Simulation summary

Task: estimate the r2SCAN+rVV10 result for the etch step (*O)SiF2(CH3) + HF(g) → *OH + SiF3(CH3)(g) (HF breaking the last Si-O back bond) on (101) surface of α-cristobalite SiO₂ with a single-silanol density of 4.9 nm⁻² (1.63 nm² supercell).
Answer: E_HOMO − E_vac of the slab (after the step, any gaseous product desorbed) -8.30 eV, E_LUMO − E_vac of the slab (after the step, any gaseous product desorbed) -1.59 eV and change in supercell dipole along the outward surface normal, from the pre-reaction surface to the post-reaction surface free of gaseous products -0.13 e Å